formula	functional	remark	result
I4/m Ti5Te4(100) on Cmcm MgTi2O5(001)	r2SCAN+rVV10	this method failed a lab check: work of separation	work of separation 0.828 J/m²
I4_1/amd YSi2(001)/P4/nmm TmOI(001) stack	r2SCAN+rVV10	this method failed a lab check: work of separation	work of separation 0.341 J/m²
P4_12_12 SiO2(001)/R-3c Cr2O3(10-11) stack, lattice match 2	r2SCAN+rVV10	-	work of separation 2.90 J/m²; shortest distance across 1.63 Å; interface dipole 3.12 eV
Li(110) on Ta-ended Ta2N(10−11) (ε-Fe2N structure)	r2SCAN+rVV10	-	work of separation 2.45 J/m²; work of adhesion (at most twice the metal's surface energy) 1.10 J/m²; contact angle 0 degrees; spacing 1.41 Å
Pm-3m LaCd(100) on C2/m NbAs2(20-1), fit 2	r2SCAN+rVV10	-	work of separation 3.00 J/m²; shortest distance across 2.80 Å; contact potential -2.10 eV
Fm-3m Ag(100)/R-3m RbLaSe2(10-14) stack, lattice match 2	r2SCAN+rVV10	this method failed a lab check: work of separation	work of separation 0.729 J/m²
Fm-3m Ag(111)/Pnma MgB4(100) stack	r2SCAN+rVV10	this method failed a lab check: work of separation	work of separation 1.38 J/m²
F-43m AlSb(110) on F-43m NbFeSb(110)	r2SCAN+rVV10	-	work of separation 2.42 J/m²; shortest distance across 2.53 Å; interface dipole -0.168 eV
R-3m KDyS2(0001)/R-3c Al2O3(0001) stack	r2SCAN+rVV10	-	work of separation 0.716 J/m²; shortest distance across 2.49 Å; interface dipole -2.36 eV
I4/mmm Ba4Sb2O(001)/Fm-3m BaO(100) stack	r2SCAN+rVV10	-	work of separation 0.492 J/m²; shortest distance across 2.56 Å; interface dipole 1.94 eV
P6_3/mmc Zr(10-10)/I4/mmm CaO2(001) stack	r2SCAN+rVV10	this method failed a lab check: work of separation	work of separation 11.8 J/m²
Cmcm YGe(001)/P-3m1 CaMg2Sb2(0001) stack	r2SCAN+rVV10	this method failed a lab check: work of separation	work of separation 1.14 J/m²
Fdd2 Au2O3(110) on P63/m Si3N4(10-10)	r2SCAN+rVV10	-	work of separation 3.25 J/m²; shortest distance across 1.32 Å; interface dipole -0.654 eV
Pnma Ni2Si(001) on C2/c SnNb2O6(100)	r2SCAN+rVV10	this method failed a lab check: work of separation	work of separation 1.05 J/m²
Fm-3m NbN(100)/Pna2_1 CdP2(010) stack	r2SCAN+rVV10	this method failed a lab check: work of separation	work of separation 1.21 J/m²
P-42m AgIn5Se8(001)/Pm-3m BaSnO3(100) stack	r2SCAN+rVV10	-	work of separation 0.728 J/m²; shortest distance across 2.39 Å; interface dipole -0.316 eV